Calculated properties

Within HISS + one-dimensional multiphonon theory with HSE06 coupling, a N_O center in α-Al2O3 (R-3c, rhombohedral) (net spin 0 μB at charge +3 and 1 μB at charge +2) (remark: it has rearranged away from the named sites; a lower electronic state was found; from an extrapolated curve; other routes probably dominate; such values missed their lab check badly, and real capture can be far faster) is found to have an electron trapping cross-section at room temperature, direct multiphonon mechanism, trap charge +3 before capture of 9.3e-16 cm².

Li on Ga's site next to interstitial Be in wurtzite GaN (P63mc) (net spin 1 μB at charge +1 and 0 μB at charge 0) was studied in r2SCAN + one-dimensional multiphonon theory with HSE06 coupling (remark: it has rearranged away from the named sites; the same atoms are lower as another defect; one charge would lose its carrier to a band; depends on the cell's size; such values missed their lab check badly, and real capture can be far faster), where its direct multiphonon hole capture cross-section at room temperature, charge state 0 equals 3e-17 cm².

Within HISS + one-dimensional multiphonon theory with HSE06 coupling, the Bi_Si-Cl_i complex in diamond cubic Si (Fd-3m, cubic) (net spin 0 μB at charge +2 and 1 μB at charge +1) (remark: one charge is never the lowest (negative U); the pair isn't bound at some charges; from an extrapolated curve; such values missed their lab check badly, and real capture can be far faster) is found to have a direct multiphonon hole capture cross-section at room temperature, charge state +1 of 1.4e-19 cm².

Within r2SCAN + one-dimensional multiphonon theory with HSE06 coupling, N on O's site next to interstitial H in bixbyite In2O3 (Ia-3) (net spin 1 μB at charge +1 and 0 μB at charge 0, in a metastable form at charge +1) (remark: one charge is never the lowest (negative U); other routes probably dominate; depends on where the coupling is taken; such values missed their lab check badly, and real capture can be far faster) is found to have an electron trapping cross-section at room temperature, direct multiphonon mechanism, trap charge +1 before capture of 7.5e-17 cm².

A Rh_Hf center in ZrHfO4 (Pc, monoclinic) (net spin 2 μB at charge +1 and 1 μB at charge 0) was studied in DD-r2SCAN + one-dimensional multiphonon theory with HSE06 coupling (remark: the host also self-traps holes; from an extrapolated curve; such values missed their lab check badly, and real capture can be far faster), where its direct multiphonon hole capture cross-section at room temperature, charge state 0 equals 4.2e-15 cm².

Ni on Al's site in rhombohedral LaAlO3 (R-3c) (net spin 1 μB at charge 0 and 2 μB at charge -1) was studied in DD-r2SCAN + one-dimensional multiphonon theory with HSE06 coupling (remark: from an extrapolated curve; other routes probably dominate; such values missed their lab check badly, and real capture can be far faster), where its direct multiphonon hole capture cross-section at room temperature, charge state -1 equals 6.7e-16 cm².

An Au_Ga center in monoclinic Ga2O3 (on the Ga site with 6 O neighbours at a mean 2.00 Å, net spin 1 μB at charge +1 and 0 μB at charge 0) was studied in DD-r2SCAN + one-dimensional multiphonon theory with HSE06 coupling (remark: from an extrapolated curve; other routes probably dominate; depends on where the coupling is taken; such values missed their lab check badly, and real capture can be far faster), where its electron trapping cross-section at room temperature, direct multiphonon mechanism, trap charge +1 before capture equals 5.5e-20 cm².

Within HISS + one-dimensional multiphonon theory with HSE06 coupling, the V_C-V_C complex in cubic diamond (C) (net spin 0 μB at charge +2 and 1 μB at charge +1) (remark: such values missed their lab check badly, and real capture can be far faster) is found to have a direct multiphonon hole capture cross-section at room temperature, charge state +1 of 3.7e-20 cm².

Within HSE06 + one-dimensional multiphonon theory, W on In's site next to a vacancy of Ga in InGaZnO4 (P2/m) (with its cations ordered, on the In site with 6 O neighbours at a mean 2.19 Å, net spin 2 μB at charge +2 and 1 μB at charge +1) (remark: such values missed their lab check badly, and real capture can be far faster) is found to have a direct multiphonon hole capture cross-section at room temperature, charge state +1 of 8e-18 cm², a direct multiphonon hole capture cross-section at 150 K, charge state +1 of 9.1e-19 cm², a direct multiphonon hole capture cross-section at 450 K, charge state +1 of 2e-17 cm², a nonradiative hole capture coefficient at room temperature, direct multiphonon emission, for a centre initially in charge state +1 of 6.5e-11 cm³/s and an activation energy of the hole capture cross section near 300 K for charge state +1 of 0.07 eV.

Be on Si's site next to Cl on C's site in 4H-SiC (P63mc) (on the hexagonal site of C and the quasi-cubic site of Si, net spin 1 μB at charge 0 and 0 μB at charge -1) was studied in HISS + one-dimensional multiphonon theory with HSE06 coupling (remark: depends on the cell's size; such values missed their lab check badly, and real capture can be far faster), where its electron trapping cross-section at room temperature, direct multiphonon mechanism, trap charge 0 before capture equals 1.7e-14 cm².

Be on Ga's site next to a vacancy of Ga in zinc-blende GaAs (F-43m) (net spin 3 μB at charge -1 and 2 μB at charge -2, in a metastable form at charge -1) was studied in DD-r2SCAN + one-dimensional multiphonon theory with HSE06 coupling (remark: the spin is unsure; the pair isn't bound at some charges; from an extrapolated curve; near or past the s-wave limit, so it only shows fast capture; such values missed their lab check badly, and real capture can be far faster), where its direct multiphonon hole capture cross-section at room temperature, charge state -2 equals 2.6e-14 cm².

The Sn_Zn-H_i complex in wurtzite ZnO (P6_3mc, hexagonal) (net spin 0 μB at charge +3 and 1 μB at charge +2, in a metastable form at charge +3) was studied in DD-r2SCAN + one-dimensional multiphonon theory with HSE06 coupling (remark: one charge is never the lowest (negative U); the pair isn't bound at some charges; one vibration describes it poorly; from an extrapolated curve; near or past the s-wave limit, so it only shows fast capture; such values missed their lab check badly, and real capture can be far faster), where its electron trapping cross-section at room temperature, direct multiphonon mechanism, trap charge +3 before capture equals 2.8e-12 cm².

An As_Al center in wurtzite AlN (net spin 1 μB at charge -1 and 0 μB at charge -2) was studied in HSE06 + one-dimensional multiphonon theory (remark: one charge is never the lowest (negative U); such values missed their lab check badly, and real capture can be far faster), where its electron trapping cross-section at room temperature, direct multiphonon mechanism, trap charge -1 before capture equals 6e-18 cm², its electron trapping cross-section at 150 K, direct multiphonon mechanism, trap charge -1 before capture equals 1.5e-18 cm², its electron trapping cross-section at 450 K, direct multiphonon mechanism, trap charge -1 before capture equals 1e-17 cm², its electron capture coefficient Cn at room temperature by direct multiphonon capture, initial charge state -1 equals 1.3e-10 cm³/s and its local Arrhenius activation energy of the electron-capture cross-section σn at about 300 K, trap charge -1 before capture equals 0.04 eV.

Within HISS + one-dimensional multiphonon theory with HSE06 coupling, a N_O center in ferroelectric orthorhombic HfO2 (on the O site with 4 Hf neighbours at a mean 2.18 Å, net spin 1 μB at charge 0 and 0 μB at charge -1, in a metastable form at charge 0) (remark: from an extrapolated curve; depends on where the coupling is taken; such values missed their lab check badly, and real capture can be far faster) is found to have a direct multiphonon hole capture cross-section at room temperature, charge state -1 of 8.4e-16 cm².

A V_Se center in zinc-blende ZnSe (net spin 1 μB at charge +1 and 0 μB at charge 0) was studied in r2SCAN + one-dimensional multiphonon theory with HSE06 coupling (remark: one charge is never the lowest (negative U); one vibration describes it poorly; from an extrapolated curve; other routes probably dominate; such values missed their lab check badly, and real capture can be far faster), where its direct multiphonon hole capture cross-section at room temperature, charge state 0 equals 3.6e-17 cm².

Within HISS + one-dimensional multiphonon theory with HSE06 coupling, N on O's site in ZrSiO4 (I41/amd) (net spin 1 μB at charge +2 and 0 μB at charge +1, in a metastable form at charge +1) (remark: one charge is never the lowest (negative U); the same atoms are lower as another defect; such values missed their lab check badly, and real capture can be far faster) is found to have a direct multiphonon hole capture cross-section at room temperature, charge state +1 of 2.2e-19 cm².

C on O's site next to interstitial Li in alpha-quartz SiO2 (P3221) (net spin 2 μB at charge +1 and 1 μB at charge 0, in a metastable form at charge +1) was studied in DD-r2SCAN + one-dimensional multiphonon theory with HSE06 coupling (remark: the pair isn't bound at some charges; depends on where the coupling is taken; such values missed their lab check badly, and real capture can be far faster), where its direct multiphonon hole capture cross-section at room temperature, charge state 0 equals 1.5e-20 cm².

A Pd_Mg center in MgO (Fm-3m, cubic) (net spin 2 μB at charge 0 and 1 μB at charge -1) was studied in HSE06 + one-dimensional multiphonon theory (remark: from an extrapolated curve; depends on where the coupling is taken; such values missed their lab check badly, and real capture can be far faster), where its electron trapping cross-section at room temperature, direct multiphonon mechanism, trap charge 0 before capture equals 2.8e-16 cm², its electron trapping cross-section at 150 K, direct multiphonon mechanism, trap charge 0 before capture equals 2.8e-16 cm², its electron trapping cross-section at 450 K, direct multiphonon mechanism, trap charge 0 before capture equals 3.6e-16 cm², its electron capture coefficient Cn at room temperature by direct multiphonon capture, initial charge state 0 equals 5.5e-09 cm³/s and its local Arrhenius activation energy of the electron-capture cross-section σn at about 300 K, trap charge 0 before capture equals 0.01 eV.

Within r2SCAN + one-dimensional multiphonon theory with HSE06 coupling, an Au_Zr center in monoclinic ZrO2 (net spin 1 μB at charge -4 and 0 μB at charge -5) (remark: it has rearranged away from the named sites; one charge is never the lowest (negative U); an unsure charge correction; other routes probably dominate; the repulsion is overstated; such values missed their lab check badly, and real capture can be far faster) is found to have an electron trapping cross-section at room temperature, direct multiphonon mechanism, trap charge -4 before capture of 6.6e-23 cm².

Within r2SCAN + one-dimensional multiphonon theory with HSE06 coupling, a Sb_La center in A-type La2O3 (net spin 0 μB at charge +2 and 1 μB at charge +1, in a metastable form at charge +2) (remark: one charge is never the lowest (negative U); the host also self-traps holes; depends on where the coupling is taken; such values missed their lab check badly, and real capture can be far faster) is found to have a direct multiphonon hole capture cross-section at room temperature, charge state +1 of 9.8e-16 cm².

Tc on Ti's site in tetragonal SrTiO3 (I4/mcm) (net spin 3 μB at charge 0 and 2 μB at charge -1) was studied in HSE06 + one-dimensional multiphonon theory (remark: depends on the cell's size; may include a distortion of the host itself; such values missed their lab check badly, and real capture can be far faster), where its electron trapping cross-section at room temperature, direct multiphonon mechanism, trap charge 0 before capture equals 3.5e-16 cm², its electron trapping cross-section at 150 K, direct multiphonon mechanism, trap charge 0 before capture equals 1e-16 cm², its electron trapping cross-section at 450 K, direct multiphonon mechanism, trap charge 0 before capture equals 7e-16 cm², its electron capture coefficient Cn at room temperature by direct multiphonon capture, initial charge state 0 equals 4e-09 cm³/s and its local Arrhenius activation energy of the electron-capture cross-section σn at about 300 K, trap charge 0 before capture equals 0.05 eV.

A V_O center in wurtzite BeO (net spin 0 μB at charge 0 and 1 μB at charge -1) was studied in HISS + one-dimensional multiphonon theory with HSE06 coupling (remark: one charge is never the lowest (negative U); the carrier changes its orbital on the way; from an extrapolated curve; such values missed their lab check badly, and real capture can be far faster), where its electron trapping cross-section at room temperature, direct multiphonon mechanism, trap charge 0 before capture equals 1e-16 cm².

Within HISS + one-dimensional multiphonon theory with HSE06 coupling, a Fe_Ge center in rutile GeO2 (P4_2/mnm, tetragonal) (net spin 3 μB at charge +1 and 2 μB at charge 0) (remark: other routes probably dominate; such values missed their lab check badly, and real capture can be far faster) is found to have a direct multiphonon hole capture cross-section at room temperature, charge state 0 of 3.2e-22 cm².

Within HISS + one-dimensional multiphonon theory with HSE06 coupling, an Al_Sn center in tetragonal rutile SnO2 (net spin 2 μB at charge +1 and 1 μB at charge 0) (remark: from an extrapolated curve; other routes probably dominate; such values missed their lab check badly, and real capture can be far faster) is found to have an electron trapping cross-section at room temperature, direct multiphonon mechanism, trap charge +1 before capture of 8.2e-24 cm².